First-principles data

At the optB88-vdW//rev-vdW-DF2 level, the reaction Mo((CH3)3CN)2(N(CH3)2)2(g) → Mo(s) + 4/3 (CH3)3CNH2(g) + 2/3 CH3C(CH2)CH3(g) + 2 CH3NCH2(g) + 1/3 N2(g) (remark: this method missed its lab check, putting depositions too far uphill) shows an E_elec(products) − E_elec(reactants) of 2.13 eV, a reaction free energy at 200 °C with each gas at 1 bar of -0.56 eV, a reaction free energy at 300 °C with each gas at 1 bar of -1.08 eV and a reaction free energy at 400 °C with each gas at 1 bar of -1.59 eV.
At the RPBE//r²SCAN+rVV10 level, the etch step *GaF + HF(g) → *GaF-F + H (on 1 P) (HF splitting its H-F bond; once the site has reacted with 1 HF) on unpassivated GaP(110) surface (1.25 nm² surface cell) (remark: not checked against measurements) shows a binding energy of the reactant on the surface before reaction (negative if bound) of -0.52 eV.
At the LC-ωPBE-D3(BJ)/SMD//B3LYP-D4 level, Si-N bond cleavage in SiF3-N(SiH3)2 (silicon nitride cluster model) by H2O2 in water, O-O bond of H2O2 retained (microsolvated by 3 extra waters, 1 mol/L etchant, associative route) (remark: this method missed its lab check; the change with temperature is unreliable; ωB97M-V's Si-N barriers are far below those from measured etch rates) shows a log10(k_Eyring/s⁻¹) per bond at 80 °C with 1 mol/L etchant of 4.0.
According to binary-encounter-Bethe (BEB) theory on G0W0 levels//ωB97X-D3(BJ), gaseous AlMe(AsH3) (name: (arsine)(methyl)aluminium) (remark: not checked against measurements) has a ⟨σ_ion v⟩ for Maxwellian electrons at kT_e = 2 eV of 1.3e-15 m³/s, a ⟨σ_ion v⟩ for Maxwellian electrons at kT_e = 3 eV of 6.8e-15 m³/s, a ⟨σ_ion v⟩ for Maxwellian electrons at kT_e = 5 eV of 3.1e-14 m³/s and a ⟨σ_ion v⟩ for Maxwellian electrons at kT_e = 10 eV of 1.2e-13 m³/s.